Simulation summary

| Compound | System | Theory | Remark | Vacancy formation energy of Ir [eV] | Self-interstitial formation energy in Ir [eV] |
|---|---|---|---|---|---|
| Ir self-diffusion along the coincidence interface of Ir(111) with Al-terminated α-Al2O3(0001) | matched at 3:1 surface cells, rotated by 30°, Al2O3 strained by -1.1% and -1.1% | r²SCAN | this method missed its lab check; an idealized interface; the cell's two interfaces act on each other across the thin layer | 0.89 | 3.01 |
| Ir self-diffusion along the coincidence interface of Ir(111) with N-terminated TiN(111) | 16:13 lattice match, 13.9° rotation, strains of 0.8% and 0.8% in TiN | r²SCAN | this method missed its lab check; an idealized interface | 0.69 | 0.13 |
| self-diffusion along the symmetrical Σ9 (221)[1-10] tilt boundary in face-centered cubic iridium | - | r²SCAN | this method missed its lab check | 1.35 | 2.77 |